{"formula": "Li2PNbS6", "sg": "R3, no. 146", "case": "[1-100] axis strained uniaxially by -1%", "xc": "PBE+D3(BJ)", "average transverse strain [%]": 0.256}
{"formula": "Zn2HgCdS4", "sg": "P3m1, no. 156", "xc": "PBEsol+D3(BJ)", "hole effective mass (harmonic mean over directions) [m₀]": 0.453}
{"formula": "CuCrNbO4", "sg": "C2221", "xc": "PBE+U", "V/N [Å^3/atom]": 16.0}
{"formula": "W2SSe3", "sg": "P3m1", "xc": "rev-vdW-DF2", "ΔHf [eV per atom]": -0.66}
{"formula": "ordered Cd0.5Hg0.5S", "sg": "P-4m2, no. 115", "xc": "Stillinger-Weber (force field)", "remark": "without LO-TO splitting", "top zone-centre optical mode [cm-1]": 368}
{"formula": "InCuAg2", "sg": "P3m1, no. 156", "xc": "PET-MAD-S 1.6 (machine-learned potential)", "ΔHf [eV per atom]": 0.13}
{"formula": "SnO (tin(II) oxide)", "case": "isolated sheet", "xc": "r2SCAN meta-GGA", "electron affinity χ [eV]": 2.31}
{"formula": "InPt5As", "sg": "P4/mmm, no. 123", "xc": "AM05", "electronic DOS in a window of about ±0.2 eV centered on the Fermi energy [states/eV per atom]": 0.156}
{"formula": "TaZrSe4", "sg": "P2/m", "case": "on the lattice of TaPtSe4", "xc": "DFT (PBEsol)", "calculated bandgap [eV]": 0.00}
{"formula": "Ga2Al2PAs3", "sg": "Cm, no. 8", "xc": "DFT (PBEsol)", "calculated minimum direct band gap [eV]": 0.993}
{"formula": "Cu3BrI2", "sg": "Cc", "xc": "vdW-DF", "V/N [Å^3/atom]": 28.3}
{"formula": "AgW3", "sg": "P2/m, no. 10", "xc": "DFT (PBE)", "compression modulus [GPa]": 234}
{"formula": "GaInSc2O6", "sg": "R3, no. 146", "case": "R3 ordering, 23% unlike pairs", "xc": "MACE-MPA-0 (machine-learned potential)", "total energy with respect to the R3 configuration with 54% unlike-atom pairs [meV atom⁻¹]": 2.568}
{"formula": "NbBiRb2O6", "sg": "Fm-3m, no. 225", "xc": "PET-OMAD-S (machine-learned potential)", "longitudinal wave speed cL in a polycrystal [km/s]": 6.221, "aggregate shear-wave velocity VS [km/s]": 3.710, "ΘD (elastic) [K]": 507.3}
{"formula": "SnSi3O8", "sg": "P2/m", "case": "-1.5% uniaxial strain along [001]", "xc": "PET-OMAD-S (machine-learned potential)", "V/N [Å^3/atom]": 8.8}
{"formula": "filled skutterudite Fe4LaP12", "case": "biaxial ε∥ = +0.75%, (001) plane", "xc": "MACE-MPA-0 (machine-learned potential)", "E(ε) − E(0) [meV atom⁻¹]": 1.925, "mean in-plane stress σ∥ (positive = tensile) [GPa]": 2.875}
{"formula": "Cd2K3Cl7", "sg": "I4/mmm, no. 139", "xc": "HSE06 hybrid DFT", "calculated bandgap [eV]": 3.83}
{"formula": "chalcopyrite ZnGeAs2", "sg": "I-42d", "case": "-1.5% biaxial strain in the (110) plane", "xc": "PBE+D3(BJ)", "E(ε) − E(0) [meV atom⁻¹]": 4.358, "mean in-plane stress σ∥ (positive = tensile) [GPa]": -2.071}
{"formula": "MgTiO3 (magnesium titanium trioxide)", "sg": "C2/m, no. 12", "case": "biaxial ε∥ = +1%, (001) plane", "xc": "r2SCAN meta-GGA", "hole effective mass (harmonic mean over directions) [m₀]": 2.585, "E(ε) − E(0) [meV atom⁻¹]": 1.809, "mean in-plane stress σ∥ (positive = tensile) [GPa]": 2.773}
{"formula": "TiWO4", "sg": "Cmmm, no. 65", "case": "[001] axis strained uniaxially by +1%", "xc": "PET-MAD-S 1.6 (machine-learned potential)", "E(ε) − E(0) [meV atom⁻¹]": 0.982, "axial stress under uniaxial loading (tensile positive) [GPa]": 2.769}
{"formula": "AlMn2Nb", "sg": "Fm-3m, no. 225", "case": "biaxial ε∥ = +1%, (001) plane", "xc": "DFT-LDA", "electronic DOS in a window of about ±0.2 eV centered on the Fermi energy [states/eV per atom]": 0.851, "⟨vF⟩ [10⁵ m/s]": 2.210, "spin polarization near the Fermi level [%]": -85.11, "maximum local spin moment [Bohr magnetons]": 1.102}
{"formula": "KNbO3 (potassium metaniobate)", "sg": "Pm-3m, no. 221", "case": "[111] axis strained uniaxially by -1.2%", "xc": "HSE03", "calculated bandgap [eV]": 2.48}
{"formula": "ordered PtS0.5Te0.5", "case": "isolated sheet, +1% uniaxial strain along the shortest lattice vector", "xc": "r2SCAN meta-GGA", "electronic DOS in a window of about ±0.2 eV centered on the Fermi energy [states/eV per atom]": 0.524}
{"formula": "Sn4Ge3", "sg": "C2/m, no. 12", "case": "biaxial ε∥ = +2.4%, (010) plane", "xc": "LDA (VWN)", "electronic DOS in a window of about ±0.2 eV centered on the Fermi energy [states/eV per atom]": 0.508}